Computed values

When a free-standing α-Al2O3(10-10) slab (corundum, R-3c) with 12 cation layers (hkl in the 4.8 × 4.8 × 13.0 Å cell setting, O → 2 F substitution at a coverage of 2 per 62 Å² on each surface) is calculated with r2SCAN+rVV10 (remark: not checked against measurements), the σ_surf along the 4.75 Å cell vector (tension-positive convention) is -0.02 N/m, the surface stress f⊥ (perpendicular to the 4.75 Å cell edge, positive for tension) is 1.02 N/m and the magnitude of the shear component of the surface stress along the 4.75 Å axis is 0.52 N/m.